At the DFT (PBEsol) level, Ru2Si [P-62m] (on the lattice of Pd2Si) shows a near-Fermi-level density of states (DOS, window half-width ≈ 0.2 eV) of 1.254 states/eV per atom, a spin polarisation in the vicinity of the Fermi level of -13.35 % and a largest single-site spin moment (m_max) of 0.255 μB.
According to r2SCAN meta-GGA, AgSn2 [P6_3/mmc] (in the unit cell of AgIn2) has a near-Fermi-level density of states (DOS, window half-width ≈ 0.2 eV) of 0.379 states/eV per atom, an unscreened plasma energy averaged over polarisation directions of 8.023 eV, an intraband plasma frequency ωp (E ∥ ab) of 8.336 eV, a Drude ħω_p (c-axis component) of 7.357 eV, a ⟨ρλ⟩ (orientational average) of 9.529 10⁻¹⁶ Ω m² and an in-plane ρλ product of 8.872 10⁻¹⁶ Ω m².
At the LDA (VWN) level, C40 VSi2 [P6222] (+2.25% shear strain between [11-20] and [1-100]) shows a near-Fermi-level density of states (DOS, window half-width ≈ 0.2 eV) of 0.582 states/eV per atom.
At the PBEsol+SOC level, TiCoPtGa [I-4m2] (4 GPa) shows a near-Fermi-level density of states (DOS, window half-width ≈ 0.2 eV) of 0.482 states/eV per atom.
According to r2SCAN meta-GGA, rhombohedral LaFeO3 [R-3c] (remark: doubtful: the average over energy may be far from the value at the Fermi level itself, and can even change the other way) has a near-Fermi-level density of states (DOS, window half-width ≈ 0.2 eV) of 0.175 states/eV per atom.
According to TM, K2PtCl6-type Rb2WCl6 has a near-Fermi-level density of states (DOS, window half-width ≈ 0.2 eV) of 1.183 states/eV per atom.
According to HISS, ZrMoSi2 [P2_1/m] has a near-Fermi-level density of states (DOS, window half-width ≈ 0.2 eV) of 0.190 states/eV per atom.
At the DFT (PBEsol) level, Mo3IrRhAl3 [P3m1] (remark: doubtful: the average over energy may be far from the value at the Fermi level itself, and can even change the other way) shows a near-Fermi-level density of states (DOS, window half-width ≈ 0.2 eV) of 0.515 states/eV per atom.
According to HSE06 hybrid DFT, RhPt5 [C2/m] (+1.2% uniaxial strain along [100]) has a near-Fermi-level density of states (DOS, window half-width ≈ 0.2 eV) of 1.301 states/eV per atom, an E_strain of 1.323 meV per atom and a σ_uniaxial (tensile > 0) of 1.582 GPa.
At the TM level, Ti2AgPdGa2 [P-6m2] shows a near-Fermi-level density of states (DOS, window half-width ≈ 0.2 eV) of 0.767 states/eV per atom.
According to HSE12+SOC, HfZr2NbN4 [Pmm2] has a near-Fermi-level density of states (DOS, window half-width ≈ 0.2 eV) of 0.312 states/eV per atom.
At the HSE06 hybrid DFT level, CrMn2Ga [Fm-3m] (remark: doubtful) shows a near-Fermi-level density of states (DOS, window half-width ≈ 0.2 eV) of 0.281 states/eV per atom, a spin polarisation in the vicinity of the Fermi level of -11.93 % and a largest single-site spin moment (m_max) of 4.127 μB.
At the DFT-LDA level, Ti3S [Cmcm] shows a near-Fermi-level density of states (DOS, window half-width ≈ 0.2 eV) of 0.733 states/eV per atom.
At the LAK level, Ti3AlC [Pm-3m] shows a near-Fermi-level density of states (DOS, window half-width ≈ 0.2 eV) of 0.573 states/eV per atom.
At the AM05 level, Ni3In [Pm-3m] (+2.4% uniaxial strain along [001], other dimensions held) shows a near-Fermi-level density of states (DOS, window half-width ≈ 0.2 eV) of 1.101 states/eV per atom, an average Fermi velocity of 2.197 10⁵ m/s, a spin polarisation in the vicinity of the Fermi level of -48.76 % and a largest single-site spin moment (m_max) of 0.258 μB.
At the r2SCAN+SOC level, LaPt2AgSi2 [P-3m1] shows a near-Fermi-level density of states (DOS, window half-width ≈ 0.2 eV) of 0.497 states/eV per atom.